Simulation summary

## β-Ga₂O₃, Be_Ga, gallium site having 4 oxygen neighbours, mean distance 1.84 Å, excess of spin-up over spin-down worth 2 μB at charge +1 and 1 μB at charge 0
HSE06 hybrid DFT results
remark: the same atoms are lower as another defect; from an extrapolated curve; such barriers missed their lab check, and real ones can be far lower
height of the crossing point above the initial-state minimum in the configuration coordinate diagram, electron capture at q = +1: 1.41 eV
Marcus barrier for conduction-band electron capture by the +1 charge state: 1.27 eV

## decomposition of adsorbed SiF₂CH₃ to adsorbed CH₃ and adsorbed SiF₂ on Si/Ti-terminated Ti₅Si₃(0001)
RPBE//rev-vdW-DF2 results
remark: not checked against measurements; the program warned about an electronic state
reaction energy E_rxn, non-interacting separate adsorbates: -0.02 eV

## the reaction SiHF* → SiF* + H* on Si-terminated Mo5Si3(110)
rev-vdW-DF2 results
remark: this method missed its lab check; the barrier may be too low, as DFT didn't follow the whole path
activation barrier relative to the adsorbed reactant: 0.58 eV

## a-GeSe, reaction Ge-Se + CH3OH → Ge-OCH3 + H-Se of one molecule with one Ge-Se bond, at one 2.58 Å bond picked as typical, with the attacked Ge bonded to 2 Se and 1 Ge, and the leaving Se to 3 Ge at angles of 92° and 93° to the bond
r²SCAN on r²SCAN+rVV10 geometries results
remark: barely checked against measurements; a learned potential made the glass; other bonds change too; probably about 0.2 eV too low, to judge by coupled cluster on molecules; includes a lasting rearrangement of the glass
barrier height ΔE‡ relative to the infinitely separated molecule and glass: 2.35 eV

## amorphous In-Ga-Zn oxide (In:Ga:Zn = 1:4:1), O atom (bonded to 2 Ga and 1 Zn at 1.82 to 2.08 Å), defect-free, quenched sample 8
HSE06 on r²SCAN geometries results
remark: such values missed their lab check; a learned potential made the glass; the sign means little, as η is near 1
¹⁷O QCC (C_Q): 3.95 MHz

## GaN (hexagonal, P63mc) with 6.25% P occupancy on the N site (2.7×10²¹ cm⁻³), without spin-orbit coupling, periodic arrangement of neutral dopant atoms, undoped bulk r2SCAN cell dimensions
r2SCAN meta-GGA results
remark: not checked against measurements; the valence band edge is ill-defined
computed band center of the P p-derived in-gap state above the valence band edge: 0.29 eV
computed bottom of the P p level in the gap, above the valence band edge: -0.42 eV
computed maximum energy of the P p level in the gap above the VBM: 0.81 eV
occupation of the in-gap P p state: 100 %
P character of the P p-like in-gap state: 28 %

## a-Ga-Zn-O (cation ratio Ga:Zn = 1:2), Zn atom (bonded to 4 O; 2.08 Å from the defect) at an O vacancy with one H 3.8 Å away (charge -1; as H on metal; the missing O was bonded to 2 Ga and 1 Zn; the metals nearest to the vacant site are Zn at 1.7 Å, Ga at 1.8 Å, Zn at 2.1 Å, Zn at 2.4 Å and Zn at 2.8 Å)
r2SCAN meta-GGA results
remark: such values missed their lab check; a learned potential made the glass; metals trap two of the electrons, and in HSE06 such forms are almost never as stable as charge +1
C_Q(⁶⁷Zn): 11.4 MHz
quadrupolar asymmetry parameter ηQ: 0.31

## BCl₃ on hydroxylated m-ZrO₂ (1̄11) with 2.3 on-top OH, 2.3 bridging OH and 2.3 co-adsorbed H₂O molecules per nm², molecular adsorbate, areal density 0.75 nm⁻²
RPBE-D3//r²SCAN+rVV10 results
remark: not checked against measurements; a bond of the surface opens
binding energy to the surface (negative if bound): -1.71 eV

## β-ZrF4(100) with one added ZrF4 unit, reaction Zr* + 4 F* + 4 NH3(g) → Zr(NH2)4(g) + 4 HF(g) at the added Zr atom (originally bonded to 6 F), 1.54 nm² cell
ωB97M-V//r²SCAN+rVV10 results
remark: r2SCAN+rVV10 missed its lab check on which materials etch
overall reaction energy per atom removed: 7.16 eV

## amorphous oxide with a metal composition of In:Ga:Zn = 5:1:6, O atom (neighbours Zn at 1.93 Å (which has 4 O), Zn at 2.10 Å (4 O), In at 2.13 Å (5 O), In at 2.42 Å (4 O); 3.05 Å from the defect) at an O vacancy with one H 2.5 Å away (charge -1; as H on metal; the missing O was bonded to 2 In and 2 Zn; the metals nearest to the vacant site are In at 1.6 Å, In at 1.9 Å, In at 2.5 Å, Zn at 2.5 Å and Zn at 2.8 Å)
HSE06 on r²SCAN geometries results
remark: such values missed their lab check; a learned potential made the glass; it may ionize in a larger cell; metals trap two of the electrons, and in HSE06 such forms are almost never as stable as charge +1; includes a lasting rearrangement of the glass
¹⁷O QCC (C_Q): -2.61 MHz
quadrupolar asymmetry parameter ηQ: 0.69

## the transition state in the aqueous oxidation of the Ge-Ge bond of GeH2(GeH3)-GeH3 (a cluster model of germanium) by HO2⁻, 6 further explicit waters, etchant at 1 mol/L, one-step oxidation; at this point: 2 Ge-O bonds form, Ge-Ge breaks and O-O breaks
ωB97M-V/SMD//B3LYP-D4 results
remark: probably too high, as this functional overestimates saddles with a long O-O bond
WBI of the Ge–Ge bond to the leaving group: 0.69
charge of the central Ge in Knizia's intrinsic atomic orbital scheme: 0.14 e
IAO partial charge of the leaving germanium atom: 0.46 e
Wiberg bond order of the Ge–O bond being formed: 0.23

## a-GeS₂, reaction Ge-S + HBr → Ge-Br + H-S of one molecule with one Ge-S bond, one typical bond, r = 2.27 Å, θ(Ge–S–Ge) = 82°, nearest neighbors of attacked Ge: 4 S, of leaving S: 2 Ge
r²SCAN on r²SCAN+rVV10 geometries results
remark: barely checked against measurements; a learned potential made the glass; probably about 0.2 eV too low, to judge by coupled cluster on molecules
barrier height ΔE‡ relative to the infinitely separated molecule and glass: 1.06 eV
transition-state energy above the molecule's lowest state beside the bond: 1.09 eV